HSE gives Ir2NiCuAl4 (space group Cmmm, orthorhombic) a volume of 12.9 A^3/atom.